With rev-vdW-DF2, we obtain for solid Cr(C10H10)(CO)3 (C10H10 has SMILES CC1=Cc2ccccc2C1) (molecular solid, space group P212121, 4 formula units in the primitive cell) (remark: this method missed its lab check on differences between like compounds) a change in zero-point energy on sublimation of -4.0 kJ/mol.
With DD-PBE0 on r²SCAN geometries, we obtain for H-free amorphous silicon oxycarbide (9% C) with one extra Co atom (average of the lowest-energy sites of the cells) (remark: not checked against measurements; the glass is a bond-switching model; this method may prefer other sites) a transition level above valence band (+1/0) of 4.15 eV and a transition level above valence band (0/-1) of 5.59 eV.
With r²SCAN on HSE06 geometries, we obtain for substitutional Mn in diamond-cubic Ge (Fd$\bar{3}$m, no. 227) (at the measured lattice, charge -1, spin 2, about Cs symmetry, nucleus: Ge with 4 Ge at 2.43 to 2.46 Å, 4.01 Å from the atom with the most spin, mean of 2 alike) (remark: the isotropic part lacks core polarization) an isotropic ⁷³Ge hyperfine coupling a of -4.84 MHz and an axial ⁷³Ge hyperfine coupling b (A∥ = a + 2b) of -0.17 MHz.
Calculations on a Si substitutional on Hf complexed with a Zr substitutional on Hf in polar orthorhombic HfO$_2$ (Pca2$_1$, no. 29) (charge -1, C1 symmetry, atom: the defect's Si, with 3 O as neighbours) with r²SCAN yield an on-site force constant (stiffest axis, with all other atoms held) of 30.3 eV/Å², an on-site force constant (middle axis, with all other atoms held) of 25.1 eV/Å² and an on-site force constant (softest axis, with all other atoms held) of 18.2 eV/Å².
With HSE, we obtain for the Ni interstitial in orthorhombic ordered Mg$_{0.5}$Zn$_{0.5}$O (Pmc2$_1$, no. 26) (atomically ordered alloy) a distance from the Ni atom to its nearest neighbour, O (charge +2) of 2.06 Å, a distance from the Ni atom to its nearest neighbour, O (charge +1) of 1.82 Å and a distance from the Ni atom to its nearest neighbour, O (charge 0) of 1.83 Å.
Calculations on a Ru substitutional on Ti in antiferrodistortive TiSrO$_3$ (charge 0, spin 1, about C1 symmetry, nucleus: Ru with 6 O at 1.90 to 2.01 Å, part of the defect and with the most spin) with PBEsol on HSE06 geometries (remark: not checked against measurements; some of the distortion may be the host's own) yield a quadrupole coupling eQVzz/h of ¹⁰¹Ru of 75.2 MHz.
With r²SCAN, we obtain for a C dangling bond (backed by three Si) near the interface of SiO2 on the polar faces of 4H-SiC (model 2) (0.8 Å into the 4H-SiC from interface 2, the C face, (000-1), of 4H-SiC against SiO2, total charge 0, reaction: C• + H2 → C-H + H) (remark: one path at one site in one model; the start is hardly a minimum; only H's modes are counted; the same calculation in HSE06 missed its lab check) a zero-point correction to the forward barrier (with hydrogen) of -0.094 eV, a zero-point correction to the forward barrier (with deuterium) of -0.067 eV, a zero-point correction to the reverse barrier (with hydrogen) of -0.063 eV, a zero-point correction to the reverse barrier (with deuterium) of -0.044 eV, a zero-point correction to the reaction energy (with hydrogen) of -0.031 eV and a zero-point correction to the reaction energy (with deuterium) of -0.022 eV.
With r²SCAN, we obtain for hexagonal GaN (P63mc) with Bi substituting for 6.25% of the N atoms (2.7×10²¹ cm⁻³) (ordered array of charge-neutral dopants, undoped r2SCAN cell parameters, dopant point group 3m) (remark: not checked against measurements) a mean nearest-neighbor distance of Bi of 2.352 Å, a shortest nearest-neighbor distance of Bi of 2.344 Å, a longest nearest-neighbor distance of Bi of 2.377 Å, a displacement of Bi from the lattice site of 0.28 Å and a mean nearest-neighbor distance of the replaced atom in the undoped host of 1.948 Å.
With r²SCAN+rVV10 with HSE06 band edges, we obtain for Nb on As's site in alpha-As2Te3 (C2/m) (on the 4i site with 6 Te neighbours at a mean 2.87 Å, in the growth that favours it most, with chemical potentials relative to the elements of -1.89 eV for Nb and -0.01 eV for As) (remark: not checked against measurements) a formation energy with Fermi level at valence band top (charge +2) of 0.33 eV, a formation energy with Fermi level at valence band top (charge +1) of 0.69 eV and a formation energy with Fermi level in mid gap of 1.08 eV.
With HISS, we obtain for Al on Si's site next to interstitial Ni in diamond cubic Si (Fd-3m) (net spin 1 μB at charge 0 and 0 μB at charge -1) a mass-weighted displacement ΔQ between the charge states (0/-1) of 2.07 amu^½ Å and a largest displacement of an atom between the charge states (0/-1) of 0.24 Å.
With HSE06+D3(BJ)//r²SCAN+rVV10, we obtain for a 2-atom Pt cluster on β-Si3N4(10-10) with 4.5 NH2 and 4.5 NH per nm² (unreacted with the surface) (remark: the same calculation in r2SCAN+rVV10 missed its lab check; may include a change of the surface itself; an atom lies within the surface; a lower flat form between the capping groups may have been missed) an energy of the heaped or upright form less the flat-lying form of 0.16 eV.
Calculations on an In atom (bonded to 6 O; 2.84 Å from the defect) at an O vacancy holding two H (charge +2; as one H on metal and a hydroxyl; the missing O was bonded to 3 In; nearest metals In at 1.9 Å, In at 2.2 Å, In at 2.7 Å, In at 3.1 Å and In at 3.3 Å) in indium zinc oxide (amorphous, 5 In per 1 Zn) with r²SCAN (remark: such values missed their lab check, which had only other elements; a learned potential made the glass) yield a quadrupole coupling C_Q of ¹¹⁵In of 204 MHz and a field-gradient asymmetry η of 0.87.